CdIn2SnN4 (I-42m) was studied in HSE06+D3, where its computed band-gap energy equals 0.63 eV.
Cs6Br7 (P2/m) was studied in HSE06, where its computed smallest direct band-gap energy Eg,dir equals 3.25 eV.
Within a learned potential, on slabs that it relaxed and DFT didn't, Rb4Ge12Si11 (Pm-3n) (face: (1 0 0)) is found to have an area-weighted surface energy of the Wulff shape (MLIP-relaxed slabs, no DFT relaxation) of 0.62 J/m^2, an area fraction of the dominant facet family in the Wulff shape (MLIP-relaxed slabs, no DFT relaxation) of 53 %, a flatness of the equilibrium crystal shape from slabs relaxed with a machine-learning potential rather than DFT of 1, an equilibrium crystal shape (ECS) elongation from MLFF-relaxed slabs without DFT relaxation of 1, a Wulff shape sphericity (MLIP-relaxed slabs, no DFT relaxation) of 0.98 and an A({100})/A_total in the Wulff construction (slabs relaxed by MLIP only, not DFT) of 1 %.
Ni12In2AlTe2 (I4mm) was studied in r2SCAN (remark: the magnetic order is undecided), where its largest local moment equals 0.53 μ_B, its saturation magnetization equals 0.09 T, its unsigned degree of spin polarisation at EF equals 30 % and its energetic preference for ferromagnetism over the lowest-lying alternative ordering equals 0.0 meV per magnetic atom.
Within r2SCAN, HfTi3C2S3(0001) (R3m) (slab: large) is found to have a r²SCAN ΔE_ads(H) of -0.19 eV, a *OH adsorption energy ΔE from r2SCAN of 0.98 eV and a difference in adsorption energy (H minus OH) at the r2SCAN level of -1.17 eV.
β-MnS (F-43m) was studied in HSE06, where its computed smallest direct band-gap energy Eg,dir equals 3.34 eV.
The (20-1) surface of Rb2MgZn2Si2H10 (C2/m) was studied in r2SCAN (remark: perhaps lowered by a distortion), where its γ_surf equals 0.25 J/m^2.
Within HSE06, TiSi5N8 (Pm) is found to have a net magnetic moment μ of 0.00 Bohr magnetons per atom.
A neutral Te vacancy in Ba2CdTe3 (Pnma) was studied in r2SCAN+rVV10, where its vacancy-induced change in total magnetic moment equals 0.00 μ_B.
Within r2SCAN+rVV10, Rb3Rh9In3Sn8 (P-6m2) is found to have a formation energy per atom of -0.40 eV per atom.
Within r2SCANh, MgBe10C4N2 (R-3m) is found to have a computed band-gap energy of 2.52 eV.
BiInSe3 (P321) was studied in r2SCAN+rVV10, where its formation energy per atom equals -0.54 eV per atom.
CaSc8In22TcS48 (R3) was studied in r2SCAN, where its ρ_calc equals 4.31 g/cm3, its energy relative to competing phases equals 59 meV/atom and its cohesive energy Ec equals 4.05 eV per atom.
Within HSE06, SrSmCuS3 (Pnma) (remark: 4f levels left out) is found to have a computed band-gap energy of 2.15 eV.
Within r2SCAN+U+rVV10, ordered Na0.4Li0.6FeO2 (R-3m) is found to have a ρ_calc of 4.36 g/cm3 and an energy relative to competing phases of 20 meV/atom.
Within r2SCAN, Zn5Ga16Sn3SbAs23(001) (P1) is found to have a r²SCAN ΔE_ads(H) of -0.76 eV.